Calculated properties

HSE06@PBE gives Al2 As1 Sb1 (R3m) ([0001] axis strained uniaxially by -1.5%) a calculated band gap of 1.1 eV.